First-principles data

compound; system; theory; energy relative to the Imma phase [meV per atom]
orthorhombic BaPbO3; input structure in space group C2/m; MACE-MPA-0 (machine-learned potential); 0.00